monoclinic HfO2, Hf-site Zr adjacent to Hf-site Sc, charge 0, spin 1/2, about C1 symmetry, nucleus: O with 3 Hf at 2.04 to 2.18 Å, 2.71 Å from the atom with the most spin / PBEsol on HSE06 geometries (remark: the sign means little, as η is near 1) / quadrupole coupling eQVzz/h of ¹⁷O: -1.32 MHz